crystal & space group & theory & remark & result & expt. \\
\hline
tetragonal CuYOS & P4/nmm & r2SCAN & - & ion-clamped dielectric constant 6.45; ε$_{ion}$ 14.5; refractive index n 2.54; double refraction 0.214; normal-incidence reflectance below the band gap 0.189; electronic polarizability 9.33 Å³ per formula unit & - \\
cubic barium fluoride & - & r2SCAN & - & ion-clamped dielectric constant 2.27; ε$_{ion}$ 5.42; refractive index n 1.51; double refraction 0.000; normal-incidence reflectance below the band gap 0.041; electronic polarizability 4.22 Å³ per formula unit & electronic permittivity = 2.1, refractive index = 1.49 (at 325 nm) \\
TiLiSi$_{2}$O$_{6}$ clinopyroxene & C2/c & r²SCAN+U and HSE06 & - & ion-clamped dielectric constant 3.04; ε$_{ion}$ 9.09; refractive index n 1.74; double refraction 0.020; normal-incidence reflectance below the band gap 0.073; electronic polarizability 10.3 Å³ per formula unit & - \\
Sc2O2Te & I4/mmm & HSE06 & - & ion-clamped dielectric constant 7.84; refractive index n 2.80; double refraction 0.438; normal-incidence reflectance below the band gap 0.224; electronic polarizability 13.5 Å³ per formula unit & - \\
tetragonal BiGaNi$_{2}$Ti$_{2}$ & I$\bar{4}$2d & r2SCAN & - & ion-clamped dielectric constant 22.6; ε$_{ion}$ 7.01; refractive index n 4.75; double refraction 0.011; normal-incidence reflectance below the band gap 0.426; electronic polarizability 21.0 Å³ per formula unit & - \\
orthorhombic yttrium fluoroselenide (YSeF) & Cmcm & r2SCAN & - & ion-clamped dielectric constant 4.70; ε$_{ion}$ 7.41; refractive index n 2.17; double refraction 0.572; normal-incidence reflectance below the band gap 0.136; electronic polarizability 8.67 Å³ per formula unit & - \\
monoclinic Ti$_{3}$GeO$_{7}$ & P2$_{1}$/m & r²SCAN+U & has imaginary modes & ion-clamped dielectric constant 5.83; refractive index n 2.41; double refraction 0.093; normal-incidence reflectance below the band gap 0.172; electronic polarizability 19.1 Å³ per formula unit; highest LO frequency of the IR-active modes 960 cm-1 & - \\
monoclinic Hf$_{4}$CaSr$_{3}$O$_{12}$ & Pm & r2SCAN & - & ion-clamped dielectric constant 4.08; ε$_{ion}$ 25.6; refractive index n 2.02; double refraction 0.012; normal-incidence reflectance below the band gap 0.114; electronic polarizability 32.5 Å³ per formula unit & - \\
ZnIn2Te4 & I-42m & HSE06 & - & ion-clamped dielectric constant 8.30; refractive index n 2.88; double refraction 0.005; normal-incidence reflectance below the band gap 0.235; electronic polarizability 39.8 Å³ per formula unit & - \\
RbVOF3 & Pbam & HSE06 & - & ion-clamped dielectric constant 2.29; refractive index n 1.51; double refraction 0.040; normal-incidence reflectance below the band gap 0.042; electronic polarizability 6.92 Å³ per formula unit & - \\
monoclinic strontium peroxide (SrO$_{2}$) & C2/c & HSE06 & - & ion-clamped dielectric constant 2.96; refractive index n 1.72; double refraction 0.117; normal-incidence reflectance below the band gap 0.070; electronic polarizability 4.14 Å³ per formula unit & - \\
Na2Mg(SO4)2·4H2O & P21/c & HSE06 & - & ion-clamped dielectric constant 2.19; refractive index n 1.48; double refraction 0.004; normal-incidence reflectance below the band gap 0.037; electronic polarizability 16.6 Å³ per formula unit & refractive index = 1.486 (bloedite, at 589 nm), size of the birefringence = 0.004 (bloedite, single crystal, at 589 nm) \\